DFT results

r²SCAN gives oxygen interstitial in an asymmetric Σ27 CSL boundary of fcc iridium, misorientation angle 35.4°, boundary planes (1 -4 1)/(-11 -4 5) (123 sites prescreened with a machine-learned potential, this one at rank 16 from the most stable, 1.06 solute atoms per square nanometre) (remark: not checked against measurements; the solute changed the boundary's structure) a segregation energy from its most stable site in bulk Ir (negative if bound) of -1.53 eV.